DFT results

| Compound | Space group | System | Method | Result |
|---|---|---|---|---|
| Ti$_{6}$CN$_{5}$ | C2/m | (010) surface, 9.0 Å thin film | r2SCAN | E$_{vac}$ − E$_{F}$ 3.0 eV |
| 2H-WTe2 | P63/mmc | sheet, 2 layers | optB88-vdW | average electron effective mass 0.48 mₑ |
| Ge$_{2}$Si | Pmn2$_{1}$ | (100) surface, 3.9 Å thick hydrogen-passivated film | LDA | distance between the slab's top and bottom atomic planes, not counting H 1.937 Å; smallest separation between two non-hydrogen atoms 2.366 Å |
| Al$_{4}$In$_{2}$WO$_{12}$ | P1 | - | PBEsol | mean atomic volume 10 Å^3/atom |
| PdNiAlBi | Pmn2$_{1}$ | (100) surface, 8.3 Å thin film | PBE | surface energy 0.9 J m-2 |
| elpasolite-type Cs$_{2}$KAgF$_{6}$ | - | Ba at the K position, 1-in-4 replacement | PBEsol | unit-cell edge length a 9.243 Å; average of the 6 shortest interatomic distances from the doping site 2.431 Å; relative change in volume per atom 2.540 % |
| beta-germanium nitride | - | Al at the Ge position, 1-in-12 replacement | PBE | energy of substitution -1.3 eV |
| SiSSe | P3m1 | - | PET-MAD-S 1.6+D3(BJ) (machine-learned potential) | mean atomic volume 20 Å^3/atom |
| ordered Si$_{0.5}$Ge$_{0.5}$C | P-4m2 | - | PBE | mean atomic volume 11 Å^3/atom |
| Mg$_{4}$OF$_{6}$ | P4$_{2}$/nmc | - | SevenNet-0 (machine-learned potential) | formation enthalpy -3.3 eV atom⁻¹ |
| Pb$_{3}$Sn$_{2}$Se$_{2}$Te$_{3}$ | Imm2 | (010) surface, 9.4 Å thin film | LDA | ionization potential 4.4 eV |
| ordered Zr$_{0.5}$Ti$_{0.5}$S | P4mm | - | PBEsol | unit-cell edge length a 3.474 Å; length of lattice vector c 5.352 Å; D$_{calc}$ 5.224 g/cm³; nearest-neighbor distance averaged over all atoms 2.528 Å; shortest interatomic distance d$_{min}$ 2.525 Å |